Calculated properties

ωB97X-D3(BJ) predicts that the transition state of the gas-phase ligand exchange TaH2(CH3)Cl2 + SiH4 → TaH3Cl2 + SiH3CH3 (singlet path) has a Si-C distance (forming bond) of 2.03 Å and a Si-C Mayer bond order (forming bond) of 0.77.
ωB97X-D3(BJ) gives the transition state of the gas-phase reaction CoCp2 + Si(OCH3)(OSiH3)3 → Co(CH3O)Cp + Si(OSiH3)3(cyclo[CHCHCHCHCH]) (doublet path, step 1 of 2; second reactant: a molecular model of a methoxy group; surface modeled: silica) (remark: another of the model's groups binds in the highest saddle, which may lie too low; spin-contaminated) a Si-C distance (bond that the reaction forms) of 2.02 Å and a Si-C Mayer bond order (bond that the reaction forms) of 0.78.
B3LYP-D4/C-PCM predicts that the intermediate along the aqueous pathway breaking the Si-C bond of Si(OH)3-CH3 (cluster model for an organosilicate low-k dielectric) by OH⁻ (4 further explicit waters, etchant at 1 mol/L, associative path; at this point: adduct) has a Si-C distance (bond to the leaving group) of 1.889 Å.
B3LYP-D4/C-PCM predicts that the intermediate in the aqueous cleavage of the Si-C bond of Si(OH)F2-CH3 (a cluster model of a low-k organosilicate) by two HF (3 further explicit waters, etchant at 1 mol/L, its parts already together, associative path; at this point: adduct) has a Si-C distance (bond to the leaving group) of 1.892 Å.